Pt-Ag-Cu-Ni compound PtAgCuNi (Pmmm, No. 47)
functional: r2SCAN meta-GGA
remark: doubtful: the average over energy may be far from the value at the Fermi level itself, and can even change the other way
DOS within ~0.2 eV of E$_{F}$: 0.578 states/eV per atom

Ti-V-Ir compound Ti$_{2}$VIr$_{3}$ (P3m1, No. 156), at 6 GPa
functional: DFT-LDA
DOS within ~0.2 eV of E$_{F}$: 0.863 states/eV per atom